Calculated properties

With r2SCAN+rVV10, we obtain for a free-standing ZrO2 slab (parent phase: cubic Fm-3m, orientation: (111), cation layers: 5) (with 2 H2O taken up on each face per 45 Å² cell) (remark: not checked against measurements; the film left that phase as it relaxed, and what it became depends on the search) an excess stress per face along the cell's 7.18 Å edge (positive if tensile) of 1.91 N/m, an excess stress per face perpendicular to the cell's 7.18 Å edge (positive if tensile) of 3.01 N/m and a magnitude of the shear excess stress per face along the cell's 7.18 Å edge of 0.70 N/m.